Compound, Symmetry, Theory, Magnetization M [μB/atom]
As4 Co2 V9, P4/mbm, GGA-PBE, 0.0